With r2SCAN+D3(BJ), we obtain for HfTi₂S₆ (P3̄1m, #162) a softest optical mode frequency at q = 0 (negative if unstable) of 71.87 cm⁻¹.

Calculations on Y₅Ta₂O₁₂ (C2/m, #12) with DFT-HSE06 (remark: doubtful: a missing or small moment may come from starting with too little spin, or none) yield a computed band-gap energy of 0.00 eV.

With SevenNet-0 (machine-learned potential), we obtain for Pd₃In (Pm3̄m, #221) (remark: without LO-TO splitting) a maximum zone-center phonon frequency (no LO-TO splitting) of 167 cm⁻¹.

Calculations on MgCd2PbSSe3 (Pm) with DFT-PBEsol yield an enthalpy of formation of -0.65 eV/atom.

Calculations on Cu2InGaSe2S2 (Fmm2) (-2.25% uniaxial strain along [010]) with DFT-PBEsol yield a softest optical mode frequency at q = 0 (negative if unstable) of 57.66 cm⁻¹.

With DFT-r2SCAN, we obtain for Ca₃SeSi₂C (Cmmm, #65) an electronic density of states near the Fermi level (within about 0.4 eV) of 0.206 states/eV per atom and a highest Gamma-point phonon wavenumber of the calculated cell of 1060 cm⁻¹.

Calculations on Y₃Ni₂CuAl₃ (P6̄2m, #189) with TM (remark: doubtful: it includes the strain energy of another functional's geometry) yield an enthalpy of formation of -0.50 eV/atom.

With DFT-PBEsol, we obtain for Ti₂ZrAl₆ (P6/mmm, #191) an electronic density of states near the Fermi level (within about 0.2 eV) of 0.774 states/eV per atom, a VRH shear modulus G of 61.32 GPa, a Hill-averaged Young's modulus of 155.8 GPa, a second-order elastic constant C11 of 186.0 GPa, a second-order elastic constant C12 of 92.93 GPa and a second-order elastic constant C13 of 68.69 GPa.